Calculated properties

When MnNaO$_2$ in Pmmn, #59 (element: Na) is calculated with r²SCAN+U, the energy relative to competing phases after complete removal of sodium is 193 meV atom⁻¹.
We ran r²SCAN on In$_5$Au$_4$Y$_3$ in P-43m, #215 and found that its bulk modulus K is 78 GPa.
We ran r²SCAN+rVV10 on FeCo$_3$Se$_8$ in P2/m, #10 and found that its largest atomic magnetic moment is 1.16 Bohr magnetons, its saturation magnetic polarisation J$_s$ is 0.17 T, its absolute value of the spin polarization at E$_F$ is 100 % and its energetic preference for ferromagnetism over the lowest-lying alternative ordering is 43 meV per magnetic atom.
When CsLiMgI4 in I222 is calculated with r²SCAN, the magnetization M is 0.0 μB per atom.
When KGaSe2 in I-42d is calculated with GGA-PBE, the theoretical band-gap energy is 1.7 eV.
When AuSr$_2$Sb in Fm-3m, #225 is calculated with r²SCAN, the cell volume per atom is 31 Å^3/atom.
We ran r²SCAN+D4 on GeICl in P3m1, #156 and found that its magnetization M is 0.0 μB per atom.
We ran HSE on RuKO$_3$ in R-3, #148 and found that its theoretical band-gap energy is 2.2 eV.